1. t-ZrO₂, (001) slab, slab: large: the study of adsorption in HSE06 (starting from r2SCAN's structures) E_ad of F using HSE06 1.47 eV
2. Sr₂Zr₃O₈ in C2/m, (100) slab: the study of adsorption in HSE06 (starting from r2SCAN's structures) E_ad of F using HSE06 1.88 eV
3. Cd2Zr3O8 in C2/m, (100) surface: the study of adsorption in HSE06 (starting from r2SCAN's structures) E_ad of F using HSE06 2.55 eV
4. ordered Sr₀.₂Ca₀.₈O in I4/m, (001) slab: the study of adsorption in HSE06 (starting from r2SCAN's structures) E_ad of F using HSE06 0.99 eV
5. SrCaZr₂O₆ in R3̄, (0001) slab: the study of adsorption in HSE06 (starting from r2SCAN's structures) E_ad of F using HSE06 1.55 eV
6. CaHfO3 in R-3, (0001) surface: the study of adsorption in HSE06 (starting from r2SCAN's structures) E_ad of F using HSE06 1.77 eV
7. Ba₂HfO₄ in I4/mmm, (001) slab: the study of adsorption in HSE06 (starting from r2SCAN's structures) E_ad of F using HSE06 0.85 eV
8. Lu₂MnMo₂O₁₂ in Pbcn, (100) slab, slab: large: the study of adsorption in HSE06 (starting from r2SCAN's structures) E_ad of F using HSE06 1.77 eV
9. SrCdHf₂O₆ in R3̄, (0001) slab, slab: large: the study of adsorption in HSE06 (starting from r2SCAN's structures) E_ad of F using HSE06 2.37 eV
10. Ca₃Al₂O₆ in I4/mmm, (001) slab: the study of adsorption in HSE06 (starting from r2SCAN's structures) E_ad of F using HSE06 1.61 eV
11. SrBe₄O₅ in C2, (001) slab: the study of adsorption in HSE06 (starting from r2SCAN's structures) E_ad of F using HSE06 1.94 eV
12. Ca₆Lu₂O₉ in P3̄m1, (0001) slab: the study of adsorption in HSE06 (starting from r2SCAN's structures) E_ad of F using HSE06 2.24 eV